First-principles data

Within DFT-r2SCAN, Zn6Au6Ca (No. 71) is found to have an Au 5d orbital occupancy per atom of 9.8, an occupied Au 5d band center relative to the Fermi level of -4.81 eV, a Zn 3d orbital occupancy per atom of 10 and an occupied Zn 3d band center relative to the Fermi level of -7.84 eV.

Within r2SCAN+rVV10, Nb2KCl11 (No. 2) is found to have an elastic modulus c11 of 25.1 GPa, an elastic modulus c12 of 4.4 GPa, an elastic modulus c13 of 10.5 GPa, an elastic modulus c22 of 23.6 GPa, an elastic modulus c23 of 10.2 GPa and an elastic modulus c33 of 22.1 GPa.

Within r2SCAN+rVV10, SrCa2YSe4 (P2/m) is found to have a spectral width of the indefinite-permittivity range of 0.00 eV and a ⟨ε_2^inter⟩ (800–2500 nm) of 0.73.

Within r2SCAN+rVV10, C12H16CoN2O6 (C2/c) is found to have a calculated E_g (direct) of 1.77 eV.

In2CaTe4 (No. 97) was studied in r2SCAN+rVV10, where its E(VB) − E(VB−1) equals 0.01 eV.

Within DFT-r2SCAN, Mn12Ho (No. 119) is found to have a Ho 5d projected DOS at the Fermi level (states/eV per Ho atom) of 0.50 and a Mn 3d projected DOS at the Fermi level (states/eV per Mn atom) of 0.27.

Within DFT-r2SCAN, TiZr4Mg2 (No. 65) is found to have a (ρλ)_max (worst transport axis) of 37.7 ×10⁻¹⁶ Ω m².

Within r2SCAN shifted to the HSE06 gap with spin–orbit coupling, BiLiNa2Cl6 (No. 146) is found to have a zero-frequency electronic refractive index of 1.89, a high-frequency relative permittivity of 3.55, an index of refraction n for 589 nm light of 1.96, a birefringence in the long-wavelength limit of 0.004, a birefringence at 589 nm of 0.003 and an Abbe number of 15.

In3Fe2Zr3 (No. 189) was studied in DFT-r2SCAN, where its magnetic moment equals 0.31 μB per atom.

NbMnCa2O6 (No. 11) was studied in r2SCAN+U, where its mean atomic volume equals 11.8 A^3/atom.

V2ZrSe4 (No. 8) was studied in DFT-r2SCAN, where its bulk modulus B_0 equals 65 GPa.

BiAuAg6 (No. 123) was studied in DFT-r2SCAN, where its DOS at the Fermi level (SOC included) equals 0.30 per eV per atom.